DFT results

[HSE06 hybrid DFT] wurtzite BAs in P63mc: computed band gap = 1.78 eV; vs measured: BAs (zincblende, F-43m): band gap 1.82 eV
[HSE06 hybrid DFT] Cs2S in No. 140: computed band gap = 1.63 eV
[r2SCAN meta-GGA] ZnCuNi4Si7 in No. 74: computed band gap = 0.00 eV
[HSE06 with spin-orbit coupling] Bi2Sr3Ba3N2 in No. 194: computed band gap = 0.95 eV
[HSE06 hybrid DFT] Gd2Ge2O7 in P41212: computed band gap = 5.67 eV
[DD-r²SCANH with spin-orbit coupling] Tl2PbZrS4 in C2/c: computed band gap = 1.38 eV
[HSE06 hybrid DFT] CdZnGe2As4 in I-4, no spin: computed band gap = 0.68 eV
[r²SCAN+U+rVV10] MoLiF7 in No. 198: computed band gap = 3.77 eV
[r²SCAN+D3] OsCl3 in P63/mcm: computed band gap = 0.00 eV
[r2SCAN meta-GGA] GaInK2S4 in No. 15: computed band gap = 2.81 eV
[HSE06 hybrid DFT] TaOBr3 in No. 136: computed band gap = 3.32 eV
[HSE06 hybrid DFT] Sn2MgO5 in No. 63: computed band gap = 3.67 eV